DFT-PBEsol predicts that monoclinic magnesium zirconium titanium oxide Mg<sub>2</sub>ZrTiO<sub>6</sub> (space group C2/m) has a K<sub>0</sub> of 192 GPa.
PET-OMAD-S (machine-learned potential) predicts that orthorhombic indium tin oxide In<sub>2</sub>SnO<sub>5</sub> (space group Cmcm) has a K<sub>0</sub> of 146 GPa.
DFT-HSE06 predicts that CaYCu4 (space group F-43m) has a K<sub>0</sub> of 67 GPa.
DFT-PBEsol predicts that orthorhombic intermetallic Ca<sub>2</sub>Cu<sub>2</sub>In (space group Immm) has a K<sub>0</sub> of 54 GPa.
PET-OMat-S (machine-learned potential) gives tetragonal potassium sodium zinc telluride KNaZnTe<sub>2</sub> (space group I-4m2) a K<sub>0</sub> of 18 GPa.
PET-MAD-S 1.6+D3(BJ) (machine-learned potential) predicts that trigonal magnesium cadmium mercury sulfide MgCd<sub>2</sub>HgS<sub>4</sub> (space group P3m1) has a K<sub>0</sub> of 61 GPa.
DFT-PBEsol gives rhombohedral sodium rhodium sulfide NaRhS<sub>2</sub> (space group R-3m) a K<sub>0</sub> of 72 GPa.
HISS predicts that MgSc3Pd2 (space group P4/mmm) has a K<sub>0</sub> of 82 GPa.
MACE-MPA-0 (machine-learned potential) predicts that Hf3WAl2 (space group P-3m1) has a K<sub>0</sub> of 160 GPa.
DFT-PBEsol predicts that tetragonal lutetium ruthenium silver carbide Lu<sub>2</sub>RuAgC (space group P4/mmm) has a K<sub>0</sub> of 131 GPa.
PET-OMat-S (machine-learned potential) predicts that trigonal tungsten ruthenium nitride W<sub>3</sub>RuN<sub>4</sub> (space group P3m1) has a K<sub>0</sub> of 264 GPa.
PET-OMAD-S (machine-learned potential) gives rhombohedral intermetallic BaCuZnIn (space group R3m) a K<sub>0</sub> of 43 GPa.
DFT-PBEsol gives trigonal yttrium scandium nitride YScN<sub>2</sub> (space group P3m1) a K<sub>0</sub> of 188 GPa.
SevenNet-l3i5 (machine-learned potential) gives triclinic CdGa<sub>2</sub>S<sub>3</sub>Se (space group P1) a K<sub>0</sub> of 34 GPa.
DFT-PBEsol gives InGaV2As4 (space group Amm2) a K<sub>0</sub> of 62 GPa.
DFT-PBEsol predicts that Mo2RhIr (space group Pmmm) has a K<sub>0</sub> of 318 GPa.
PET-MAD-S 1.6 (machine-learned potential) gives GaVO4 (space group Cmcm) a K<sub>0</sub> of 109 GPa.
DFT-PBEsol predicts that Ag2HgSiTe4 (space group I-42m) has a K<sub>0</sub> of 48 GPa.
DFT (LDA) gives trigonal potassium cadmium thallium chloride KCdTlCl<sub>6</sub> (space group P312) (remark: doubtful: it relaxed to a cell whose proportions differ from the given one's by over 8%) a K<sub>0</sub> of 22 GPa.
DFT (LDA) gives CsRbTe (space group P42/mmc) a K<sub>0</sub> of 18 GPa.
DFT-r2SCAN gives trigonal Cd<sub>4</sub>Zn<sub>2</sub>S<sub>3</sub>Se<sub>3</sub> (space group P3m1) a K<sub>0</sub> of 59 GPa.
PET-OMAD-S (machine-learned potential) predicts that MgZn3STe2Se (space group Pmm2) has a K<sub>0</sub> of 52 GPa.
PET-OMAD-S (machine-learned potential) predicts that orthorhombic tantalum niobium carbide TaNbC<sub>2</sub> (space group Pmmn) has a K<sub>0</sub> of 290 GPa.
DFT-PBEsol predicts that tetragonal intermetallic Ti<sub>2</sub>Ta<sub>5</sub>Mo (space group I4/mmm) has a K<sub>0</sub> of 190 GPa.